We ran LDA (VWN) on Fe$_5$Ni$_6$Ge (Immm) and found that its magnetization M is 1.30 Bohr magnetons per atom.
We ran PBEsol+SOC on U$_3$Si (I4/mmm) and found that its enthalpy of formation is -0.25 eV/atom. Measurements on U3Si (I4/mcm) find a formation enthalpy of -22 kcal/mol, or -0.239 eV/atom (298 K).